DFT results

Task: estimate the r²SCAN result for Ba2GaHP4O14 [P-1].
Answer: mean Bader atomic volume of barium 24.4 Å^3, mean Bader atomic volume of gallium 6.7 Å^3, mean Bader atomic volume of hydrogen 1.1 Å^3, mean Bader atomic volume of phosphorus 2.8 Å^3 and mean Bader atomic volume of oxygen 15.0 Å^3

Q: What does r2SCAN+rVV10 give for C6H7NO6S2 [P-1, #2]?
A: The mean Bader atomic volume of carbon is 10.7 Å^3, the mean Bader atomic volume of hydrogen is 4.2 Å^3, the mean Bader atomic volume of oxygen is 17.9 Å^3, the mean Bader atomic volume of nitrogen is 11.1 Å^3 and the mean Bader atomic volume of sulfur is 6.1 Å^3.

Task: estimate the r²SCAN result for Ti6Nb2Al [C2/m, #12].
Answer: mean Bader atomic volume of titanium 14.5 Å^3, mean Bader atomic volume of niobium 24.4 Å^3 and mean Bader atomic volume of aluminum 18.8 Å^3

Q: What does r²SCAN give for La5IrSn2 [Pbam, #55]?
A: The mean Bader atomic volume of lanthanum is 26.8 Å^3, the mean Bader atomic volume of iridium is 37.2 Å^3 and the mean Bader atomic volume of tin is 43.6 Å^3.

Task: estimate the r²SCAN result for Sc5ZrIn2 [Pbam].
Answer: mean Bader atomic volume of scandium 15.8 Å^3, mean Bader atomic volume of zirconium 29.2 Å^3 and mean Bader atomic volume of indium 38.0 Å^3

Task: estimate the r²SCAN result for Ba2NiC2 [P-3m1, #164].
Answer: mean Bader atomic volume of barium 30.8 Å^3, mean Bader atomic volume of nickel 22.1 Å^3 and mean Bader atomic volume of carbon 15.2 Å^3

Q: What does r²SCAN give for Ca5Ag2Si2 [Cmce]?
A: The mean Bader atomic volume of calcium is 15.7 Å^3, the mean Bader atomic volume of silver is 42.2 Å^3 and the mean Bader atomic volume of silicon is 38.2 Å^3.

Task: estimate the r²SCAN result for Ca3MgGa [Pm-3m].
Answer: mean Bader atomic volume of calcium 18.2 Å^3, mean Bader atomic volume of magnesium 44.6 Å^3 and mean Bader atomic volume of gallium 51.2 Å^3

Task: estimate the r²SCAN result for Ir2AuZn8 [Cmmm, #65].
Answer: mean Bader atomic volume of iridium 20.2 Å^3, mean Bader atomic volume of gold 22.0 Å^3 and mean Bader atomic volume of zinc 13.0 Å^3

Q: What does r2SCAN+rVV10 give for Rb2CaCdSb2 [Ibam, #72]?
A: The mean Bader atomic volume of rubidium is 32.7 Å^3, the mean Bader atomic volume of calcium is 16.1 Å^3, the mean Bader atomic volume of cadmium is 25.4 Å^3 and the mean Bader atomic volume of antimony is 56.3 Å^3.

Task: estimate the r²SCAN result for Co3Ga7 [Im-3m, #229].
Answer: mean Bader atomic volume of cobalt 13.5 Å^3 and mean Bader atomic volume of gallium 15.2 Å^3

Task: estimate the r²SCAN result for NbPdGa [I4mm, #107].
Answer: mean Bader atomic volume of niobium 15.3 Å^3, mean Bader atomic volume of palladium 17.5 Å^3 and mean Bader atomic volume of gallium 13.7 Å^3

Task: estimate the r²SCAN result for Pd8SbP2 [C2/m, #12].
Answer: mean Bader atomic volume of palladium 15.6 Å^3, mean Bader atomic volume of antimony 18.1 Å^3 and mean Bader atomic volume of phosphorus 12.4 Å^3

Task: estimate the r2SCAN+rVV10 result for CuPuGeTe3 [P21/m].
Answer: mean Bader atomic volume of copper 14.2 Å^3, mean Bader atomic volume of plutonium 23.1 Å^3, mean Bader atomic volume of germanium 19.1 Å^3 and mean Bader atomic volume of tellurium 35.8 Å^3

Task: estimate the r2SCAN+rVV10 result for AgAsS2 [P21/c, #14].
Answer: mean Bader atomic volume of silver 22.6 Å^3, mean Bader atomic volume of arsenic 20.3 Å^3 and mean Bader atomic volume of sulfur 25.2 Å^3

Q: What does r²SCAN give for La4PdAl [P21/m, #11]?
A: The mean Bader atomic volume of lanthanum is 27.5 Å^3, the mean Bader atomic volume of palladium is 33.0 Å^3 and the mean Bader atomic volume of aluminum is 33.9 Å^3.

Q: What does r²SCAN give for SrMg3Ir2 [P6/mmm, #191]?
A: The mean Bader atomic volume of strontium is 19.5 Å^3, the mean Bader atomic volume of magnesium is 7.6 Å^3 and the mean Bader atomic volume of iridium is 41.1 Å^3.

Q: What does r²SCAN give for Cm3SbO7 [Cmcm, #63]?
A: The mean Bader volume per curium atom is 17.2 Å^3, the mean Bader atomic volume of antimony is 9.2 Å^3 and the mean Bader atomic volume of oxygen is 13.8 Å^3.

Q: What does r²SCAN give for YCuZn [Pnma, #62]?
A: The mean Bader atomic volume of yttrium is 16.2 Å^3, the mean Bader atomic volume of copper is 20.0 Å^3 and the mean Bader atomic volume of zinc is 19.4 Å^3.

Q: What does r²SCAN give for NiTeS [Pmn21, #31]?
A: The mean Bader atomic volume of nickel is 11.8 Å^3, the mean Bader atomic volume of tellurium is 25.4 Å^3 and the mean Bader atomic volume of sulfur is 21.2 Å^3.

Task: estimate the r²SCAN result for Ti6Mn5Rh [Immm, #71].
Answer: mean Bader atomic volume of titanium 10.1 Å^3, mean Bader atomic volume of manganese 16.6 Å^3 and mean Bader atomic volume of rhodium 21.3 Å^3

Task: estimate the r2SCAN+rVV10 result for AgCl2F2 [P4/mbm, #127].
Answer: mean Bader atomic volume of silver 17.1 Å^3, mean Bader atomic volume of chlorine 23.2 Å^3 and mean Bader atomic volume of fluorine 13.5 Å^3

Task: estimate the r²SCAN result for BaZr4(PO4)6 [R-3].
Answer: mean Bader atomic volume of barium 26.1 Å^3, mean Bader atomic volume of zirconium 10.1 Å^3, mean Bader atomic volume of phosphorus 2.7 Å^3 and mean Bader atomic volume of oxygen 16.9 Å^3

Task: estimate the r²SCAN result for Ti3P2 [Pnma, #62].
Answer: mean Bader atomic volume of titanium 10.9 Å^3 and mean Bader atomic volume of phosphorus 21.3 Å^3

Task: estimate the r²SCAN result for SrNiRhSi2 [I-4m2, #119].
Answer: mean Bader atomic volume of strontium 17.0 Å^3, mean Bader atomic volume of nickel 14.6 Å^3, mean Bader atomic volume of rhodium 20.7 Å^3 and mean Bader atomic volume of silicon 17.1 Å^3

Task: estimate the r²SCAN result for BaCaCuSi3 [Fmmm, #69].
Answer: mean Bader atomic volume of barium 25.8 Å^3, mean Bader atomic volume of calcium 15.3 Å^3, mean Bader atomic volume of copper 19.8 Å^3 and mean Bader atomic volume of silicon 25.6 Å^3

Q: What does r2SCAN+U give for MnRhO4 [P21/c, #14]?
A: The mean Bader atomic volume of manganese is 6.7 Å^3, the mean Bader atomic volume of rhodium is 10.5 Å^3 and the mean Bader atomic volume of oxygen is 10.5 Å^3.

Task: estimate the r²SCAN result for RuAuAl2 [Cmmm, #65].
Answer: mean Bader atomic volume of ruthenium 22.7 Å^3, mean Bader atomic volume of gold 23.4 Å^3 and mean Bader atomic volume of aluminum 5.8 Å^3

Task: estimate the r2SCAN+rVV10 result for BaGdAgPo3 [Cmcm, #63].
Answer: mean Bader atomic volume of barium 29.2 Å^3, mean Bader atomic volume of gadolinium 19.7 Å^3, mean Bader atomic volume of silver 23.7 Å^3 and mean Bader atomic volume of polonium 44.7 Å^3

Task: estimate the r2SCAN+rVV10 result for C4H14Cl4N2Pd [P21/c, #14].
Answer: mean Bader atomic volume of nitrogen 12.6 Å^3, mean Bader atomic volume of hydrogen 4.6 Å^3, mean Bader atomic volume of palladium 16.9 Å^3, mean Bader atomic volume of carbon 8.1 Å^3 and mean Bader atomic volume of chlorine 28.6 Å^3

Task: estimate the r²SCAN result for ordered RhIn0.2Ga0.8 [P4/mmm, #123].
Answer: mean Bader atomic volume of rhodium 16.6 Å^3, mean Bader atomic volume of indium 15.4 Å^3 and mean Bader atomic volume of gallium 10.8 Å^3

Task: estimate the r²SCAN result for LaMgAuP2 [P3m1].
Answer: mean Bader atomic volume of lanthanum 21.3 Å^3, mean Bader atomic volume of magnesium 6.3 Å^3, mean Bader atomic volume of gold 25.2 Å^3 and mean Bader atomic volume of phosphorus 28.1 Å^3